At the r2SCAN level, PdPrSb2 (space group P4/nmm) (remark: 4f moments left out) shows a magnetization M of 0.00 μ_B/atom.
At the optB86b-vdW level, SnBi4Te7 (space group P-3m1) shows a magnetization M of 0.00 μ_B/atom.
At the r²SCAN+U level, W2AlRbO8 (space group P-3m1) shows a magnetization M of 0.00 μ_B/atom.
At the HSEsol level, CaMg15Cd8Te8Se16 (space group P1) shows a magnetization M of 0.00 μ_B/atom.
At the r2SCAN level, Hf24AlGe15 (space group Imm2) shows a magnetization M of 0.00 μ_B/atom.
According to r²SCAN+rVV10, tetragonal HfSrO3 (space group I4/mcm) has a magnetization M of 0.00 μ_B/atom.
At the r2SCAN level, Sc6OsO12 (space group R-3) shows a magnetization M of 0.00 μ_B/atom.
According to r²SCAN+rVV10, skippenite (Bi2TeSe2) (space group R-3m) has a magnetization M of 0.00 μ_B/atom.
According to r2SCAN, Sn3Pb (space group P-4m2) has a magnetization M of 0.00 μ_B/atom.
At the PBE0 level, Pb8Ge7WF48 (space group P-1) (remark: the magnetic order is undecided) shows a magnetization M of 0.03 μ_B/atom.
According to r²SCAN+rVV10, Ag2SrSiS4 (space group I222) has a magnetization M of 0.00 μ_B/atom.
According to r²SCAN+rVV10, cubic antiperovskite K3OI has a magnetization M of 0.00 μ_B/atom.
At the HSE06 level, Zn2GeTe4 (space group I-4) shows a magnetization M of 0.00 μ_B/atom.
At the r²SCAN+D4 level, SiS (space group Cmcm) shows a magnetization M of 0.00 μ_B/atom.
At the r2SCAN level, Sc4TiN4 (space group R-3m) shows a magnetization M of 0.00 μ_B/atom.
According to r²SCANh, Zn16Se15I (space group Cm) has a magnetization M of 0.00 μ_B/atom.
At the r²SCAN+rVV10 level, GaV3C (space group Cmcm) shows a magnetization M of 0.00 μ_B/atom.
At the r²SCAN+rVV10 level, SnEr2Te (space group I41/amd) (remark: 4f moments left out) shows a magnetization M of 0.00 μ_B/atom.
According to r²SCAN+rVV10, TiCu2Te3 (space group C2/m) has a magnetization M of 0.00 μ_B/atom.
At the r²SCAN+rVV10 level, double perovskite Sr2AlTaO6 (space group Fm-3m) shows a magnetization M of 0.00 μ_B/atom.
At the vdW-DF-cx level, Bi2Sn2Te5 (space group P-3m1) shows a magnetization M of 0.00 μ_B/atom.
According to r2SCAN, AlInO3 (space group P63/mmc) has a magnetization M of 0.00 μ_B/atom.
At the r2SCAN level, NiHfAs (space group Pnma) shows a magnetization M of 0.00 μ_B/atom.
At the r2SCAN level, RaCa6O17P4 (space group R-3m) shows a magnetization M of 0.00 μ_B/atom.
At the r2SCAN level, zeta-V4C3 shows a magnetization M of 0.00 μ_B/atom.
According to HSE06, AlGeTe (space group R-3m) has a magnetization M of 0.00 μ_B/atom.
According to HSEsol, Cd16Mg7CaSe16S8 (space group Pm) has a magnetization M of 0.00 μ_B/atom.
According to r2SCAN, Mo8ZnCa7O32 (space group P1) has a magnetization M of 0.00 μ_B/atom.
According to r2SCAN, SrLaAgS3 (space group Pnma) has a magnetization M of 0.00 μ_B/atom.
According to r2SCAN, TiPb15O17 (space group Pmm2) has a magnetization M of 0.00 μ_B/atom.
At the r2SCAN level, Zr2Ge3 (space group Immm) shows a magnetization M of 0.00 μ_B/atom.
According to LDA, rock-salt LaTe (space group Fm-3m) has a magnetization M of 0.00 μ_B/atom.